We ran r²SCAN on Ce1 La3 N6 Nd2 (space group C2/m) and found that its optical reflectivity R at 450 nm is 26 %, its optical reflectivity R at 550 nm is 27 %, its optical reflectivity R at 633 nm is 24 % and its optical reflectivity R at 650 nm is 24 %.